DFT results

Formula  Symmetry  Case  Method  Result
HfSTe  -  sheet, +2.25% biaxial strain in its plane  DFT-PBE  E$_{strain}$ 11.97 meV atom⁻¹; mean in-plane 2D stress (positive = tensile) 2.098 N/m
HfC  R3m  -  hybrid DFT (HSE06)  calculated minimum direct band gap 1.416 eV